With PBEsol ΔSCF on r2SCAN+rVV10 geometries, we obtain for an F atom (bonded to C, and to Hf of the surface) of intact adsorbed CHF3 on surface-fluorinated (-111)-oriented monoclinic HfO<sub>2</sub> (fluorine areal density 18.3 nm⁻²) (0.76 nm⁻² coverage) (remark: not checked against measurements; the surface is metastable, as it has a lower form) a core-level F 1s binding-energy shift (relative to F bonded to C in gaseous CHF3) of -0.51 eV. With PBEsol ΔSCF on r2SCAN+rVV10 geometries, we obtain for an F atom (no bond to the surface; accepting 3 H bonds from N) of reacted hexafluorobutadiene (split into C4HF5 (with H from the slab, on N) and F (with no bond to the surface)) on AlN(0001) with NH<sub>2</sub> (θ = 3/4) and NH<sub>3</sub> (θ = 1/4) coadsorbed on separate top-layer Al atoms (1.00 nm⁻² coverage) (remark: not checked against measurements; the slab has an unscreened polarization field; other products may be lower) a core-level F 1s binding-energy shift (relative to F bonded to C in gaseous C4F6, F-C 1.35 Å) of -7.22 eV.